First-principles data

Compound  System  Method  Remark  Defect transition level (+1/0) above E_V of Si0.5Ge0.5 [eV]
a regular Si-Si bond with added F near the interface of SiO2 on Si0.5Ge0.5(001) strained to Si  1.6 Å into the Si0.5Ge0.5 from interface 1  DFT (r2SCAN)  one site in one model; a metastable level in HSE06; the passivant doesn't stay bonded at the defect; its depth differs with its charge; the same calculation in HSE06 missed its lab check  0.25